Simulation summary

Q: What does HSE06 on r2SCAN+rVV10 geometries give for monolayer SnS in the SnS-type structure (relaxed from an initially polar configuration at a biaxial strain of +4%) (remark: not checked against measurements)?
A: The in-plane 2D polarization is 362 pC/m and the effective charge of a metal atom over its polar displacement is 3.8 e.

Q: What does HSE06 on r2SCAN+rVV10 geometries give for SnS-structured monolayer SnTe (relaxed from an initially polar configuration at a biaxial strain of +1%) (remark: not checked against measurements)?
A: The in-plane 2D polarization is 243 pC/m and the effective charge of a metal atom over its polar displacement is 6.0 e.